Computed values

## La2Pd2ZnSn (Pmc21)
DFT-r2SCAN results
atomic volume: 23.1 Å^3/atom

## Nb12MoAl3 (Pmmm), neutral Nb monovacancy (V_Nb) (site 1 of 5), 32-atom cell, from the pure elements
DFT-PBEsol results
E_f: 3.27 eV